Simulation summary

1. cubic perovskite O₃PbTi: r²SCAN (remark: doubtful) lowest zone-center optical phonon frequency (negative if imaginary) -169.7 cm^-1
2. orthorhombic Ag₃Cu₂NiSn₂ (Amm2): HISS (remark: doubtful: differences from other cells or methods may come from unequal k-meshes, smearings or other settings) DOS within ~0.2 eV of EF 0.281 states/eV per atom